{"formula": "bare anatase TiO2(001)", "case": "etch step Cl2(g) → Cl (on 1 O and 1 Ti) + Cl (on 1 Ti), with the surface's Ti-O parted (Cl2 breaking its Cl-Cl bond), 1.28 nm² cell", "xc": "r2SCAN+rVV10", "remark": "the saddle covers only a later part of the step; the surface is metastable, as it has a lower form", "Cl-Cl distance at the transition state (a bond that the reaction breaks) [Å]": 2.45, "lower bound on the transition state's imaginary frequency [cm-1]": 63}
{"formula": "amorphous InGaZnO_x (In/Ga/Zn molar ratio 2/3/1)", "case": "O atom (neighbours Ga at 1.83 Å (which has 4 O), Ga at 1.84 Å (4 O), Zn at 2.06 Å (4 O)), no defects, quench #1, broadening = 1 eV, energy calibrated to expt. ZnO peak", "xc": "LAK with a full core hole on r2SCAN geometries", "remark": "such values missed their lab check; a learned potential made the glass", "onset of the O K-edge absorption (where the cross-section reaches 0.25 Mb) [eV]": 532.61, "centroid of the O K-edge absorption (over 528 to 548 eV) [eV]": 538.45, "peak energy of the O K-edge absorption (1st of 2 peaks) [eV]": 535.6, "peak energy of the O K-edge absorption (2nd of 2 peaks) [eV]": 537.7}
{"formula": "surface formed by adsorbing HCl on bare rutile GeO2(110) at an areal density of 8.4 nm⁻²", "case": "surface area of 1.07 nm² per cell", "xc": "HSE06//r2SCAN+rVV10", "remark": "sensitive to the slab's thickness", "highest occupied level of the slab's upper half (relative to vacuum) [eV]": -7.75, "lowest unoccupied level of the slab's upper half (relative to vacuum) [eV]": -5.13}
{"formula": "amorphous In-Ga-Zn oxide (In:Ga:Zn = 3:1:1)", "case": "O atom (bonded to 2 In, 1 Ga and 1 Zn; 3.25 Å from the defect) at an O vacancy holding one H (charge +1; as H on metal; the missing O was bonded to 2 In and 2 Zn; nearest metals Zn at 1.7 Å, Zn at 1.8 Å, In at 2.5 Å, In at 2.7 Å and Zn at 3.6 Å)", "xc": "r2SCAN meta-GGA", "remark": "not checked against measurements; a learned potential made the glass; without the cell's charged background, about 0.2 eV higher per unit of positive charge; with the core hole its sign may differ", "initial-state O 1s binding-energy shift (relative to its element's mean in the defect-free film) [eV]": 0.67, "initial-state O 1s binding-energy shift (relative to the same atom without the defect) [eV]": 0.14}
{"formula": "IrSi", "sg": "Pnma", "case": "Bi migration by the vacancy mechanism, on Si's site, paired with a vacancy of Si, axes b < a < c", "xc": "r2SCAN meta-GGA", "remark": "this method missed its lab check; an upper bound", "activation energy of diffusion at a fixed vacancy concentration [eV]": 0.86}
{"formula": "bare Al(111) slab", "case": "surface Al atom (bonded to 9 Al, and to Ti of the adsorbate; 0.1 Å above the adsorbate-free surface's top heavy atom; one of 2 alike) beside intact adsorbed Ti(NMe2)4, surface coverage 0.91 nm⁻²", "xc": "r2SCAN ΔSCF on r2SCAN+rVV10 geometries", "remark": "its lab check passed, but had no case like this; partly dissociated, with a bond stretched by over 18%", "core-level Al 2p3/2 binding energy (from the Fermi level, calibrated to one measured line) [eV]": 72.43, "core-level Al 2p3/2 binding-energy shift (relative to the substrate's own line) [eV]": -0.22, "initial-state part of the Al 2p3/2 shift (relative to the substrate's own line) [eV]": -0.18, "final-state (screening) part of the Al 2p3/2 shift (relative to the substrate's own line) [eV]": -0.04}
{"formula": "amorphous In-Zn mixed oxide with a molar In-to-Zn ratio of 1:1", "case": "O atom (bonded to 3 In; 3.71 Å from the defect) at interstitial H (charge -1; as a hydroxyl; nearest metals Zn at 2.6 Å, Zn at 2.6 Å, In at 2.7 Å, In at 2.7 Å and Zn at 3.0 Å)", "xc": "r2SCAN meta-GGA", "remark": "not checked against measurements; a learned potential made the glass; it may ionize in a larger cell; metals trap two of the electrons, and in HSE06 such forms are almost never as stable as charge +1; includes a lasting rearrangement of the glass; without the cell's charged background, about 0.2 eV higher per unit of positive charge; with the core hole its sign may differ", "initial-state O 1s binding-energy shift (relative to its element's mean in the defect-free film) [eV]": -0.38, "initial-state O 1s binding-energy shift (relative to the same atom without the defect) [eV]": -0.31}
{"formula": "SiH2Cl2 on Si-terminated CoSi2(111) with a preadsorbed CO density of 3.6 × 10¹⁴ cm⁻²", "case": "in-plane cell area 1.12 nm²", "xc": "rev-vdW-DF2", "Cl-Si bond length within the adsorbate [Å]": 2.06, "Si-H bond length within the adsorbate [Å]": 1.48}
{"formula": "initially bare amorphous HfO2, with O replaced by 2 Cl at 5.0 per nm²", "case": "recoil ejection of HfCl4 from the surface, collective outward-normal kick to HfCl4 including bridging ligands, 1 Hf-O, 1 Hf-Cl and 1 Cl-Hf surface bonds, Hf 1.94 Å below the highest atom, 1.19 nm² cell, 0 K", "xc": "r2SCAN molecular dynamics", "remark": "not checked against measurements; may be off, as the trajectory didn't conserve energy well; a learned potential made the glass", "outward kinetic energy left to the HfCl4 once it has escaped (estimated after a recoil of 2.581 eV) [eV]": 0.11}
{"formula": "Pt at the Σ11 (113)[1-10] symmetric tilt grain boundary in fcc Ir", "case": "substituting on the most compressed Ir site, one solute atom per 0.86 nm²", "xc": "r2SCAN meta-GGA", "remark": "this method missed its lab check", "segregation energy from a substitutional site in bulk Ir (negative if bound) [eV]": 0.01}
{"formula": "c-elemental silicon", "case": "Na(i)–Pt(Si) pair, charge 0, spin 1/2, about C1 symmetry, nucleus: Si with 1 Pt at 2.33 Å and 3 Si at 2.33 to 2.38 Å, 2.33 Å from the atom with the most spin", "xc": "PBEsol on HSE06 geometries", "remark": "the ground state is unsure; the isotropic part lacks core polarization", "isotropic ²⁹Si hyperfine coupling a [MHz]": -30.2, "axial ²⁹Si hyperfine coupling b (A∥ = a + 2b) [MHz]": -12.4}
{"formula": "O vacancy holding one H in amorphous In-Al oxide (In:Al = 2:1)", "xc": "DD-PBE0", "remark": "a learned potential made the glass; not checked against measurements; some of its traps are shallow in r2SCAN, and may ionise in a larger cell; at some sites another trap is over 1 eV lower", "standard deviation over sites of the transition level (+1/-1) [eV]": 0.39, "standard deviation over sites of the transition level (+1/-1, after any downhill hop at each charge) [eV]": 0.37}